Simulation summary

gaseous MoF2Cl4⁺, doublet, cation of: tetrachlorodifluoromolybdenum | ωB97X-D3(BJ) | ∠(Cl–Mo–F)_max: 93 ° | F–Mo–F angle: 171 °
surface reaction Al(CH3CH(CH3)O)I(ads) → AlI(ads) + CH3CH(CH3)O(ads) on aluminum-terminated Al3Ti(110) | harmonic transition-state theory on r²SCAN+rVV10//rev-vdW-DF2 (remark: the same calculation in rev-vdW-DF2 missed its lab check on barriers; the saddle has no imaginary mode on a rigid slab) | log10 of the forward rate constant in s⁻¹ at 200 °C: 3.4 | log10 of the forward rate constant in s⁻¹ at 300 °C: 5.0 | log10 of the forward rate constant in s⁻¹ at 400 °C: 6.1 | log₁₀(k_−1/s⁻¹), reverse step, per site with θ = 1 for each reacting adsorbate, T = 300 °C: 9.5
Mo (110), bare, reaction Mo(C6H6)2 → C12H11Mo* + H* (by C-H scission) at a full inhibitor layer of acetylacetone (enol) (bound by Hacac → C5H7O2* + ½ H2; 3.3 per nm²), slab cell with a surface area of 1.54 nm² | optB88-vdW//r²SCAN+rVV10 (remark: not checked against measurements; a spectator ligand has slipped on or left its metal; a structure isn't fully relaxed) | ΔE‡ relative to the separated reactants: 2.57 eV | transition-state energy difference between the inhibited and uninhibited surfaces (inhibited − uninhibited, each at its best site): 5.20 eV | ΔEr for forming the adsorbed products from the non-interacting reactants: 1.94 eV
rock salt AlN with Mg on 4.17% of the cation sites and Ti on 4.17% of the cation sites, stress-free, one quasi-random Al44Mg2Ti2N48 cell | r²SCAN (remark: the same calculation in r2SCAN+rVV10 missed its lab check) | energy above the wurtzite phase: 297.0 meV per formula unit
Nb on Hf's site beside a vacancy of S in free-standing monolayer 1T-HfS2 | rev-vdW-DF2 (remark: depends on the cell's size; not checked against measurements) | association energy for neutral defects (energy cost of separating the pair): 0.43 eV
bare (111)-oriented iridium surface, Si atom (in Cl3Si; bonded to 3 Cl, and to Ir of the surface) of reacted Si2Cl6 (split into Cl2Si (on Ir), Cl3Si (on Ir) and Cl (on Ir)), coverage = 0.98/nm2 | PBEsol ΔSCF on r²SCAN+rVV10 geometries (remark: not checked against measurements; other products may be lower) | ΔBE(Si 2p3/2) vs. Si bonded to 3 Cl and Si in Si2Cl6(g) after adding Φ of the adsorbate-free surface: -2.08 eV
layer of adsorbed C2H5C5H4 on a Ru(0001) slab, lateral cell area: 1.59 nm² | rev-vdW-DF2 | work function Φ at 2.5 nm⁻²: 3.60 eV | mean Bader charge per adsorbate at 2.5 per nm²: -0.48 e | work function Φ at 3.1 nm⁻²: 3.59 eV | mean Bader charge per adsorbate at 3.1 per nm²: -0.46 e | work function Φ at 4.4 nm⁻²: 3.75 eV | mean Bader charge per adsorbate at 4.4 per nm²: -0.40 e
amorphous mixed oxide of indium, gallium and zinc in the atomic proportions 1:4:1, O atom (bonded to 3 Ga and 1 Zn; 2.77 Å from the defect) at an O vacancy holding one H (charge -1; as H on metal; the missing O was bonded to 1 In and 2 Ga; nearest metals Ga at 1.5 Å, In at 1.6 Å, Ga at 2.3 Å, Ga at 3.3 Å and Zn at 3.6 Å) | r²SCAN (remark: not checked against measurements; a learned potential made the glass; metals trap two of the electrons, and in HSE06 such forms are almost never as stable as charge +1; without the cell's charged background, about 0.2 eV higher per unit of positive charge; with the core hole its sign may differ) | initial-state O 1s core-level binding energy shift relative to the O average in the defect-free film: 0.42 eV | initial-state oxygen 1s core-electron binding energy minus that of the same atom without the defect: -0.16 eV